Simulation summary

rSCAN run on tin(II) bromide (SnBr2) (space group C2/m), +1.5% [100] uniaxial strain finished: calculated smallest direct gap = 2.291 eV; vs experiment: unstrained SnBr2 (Pnma): band gap = 3.4 eV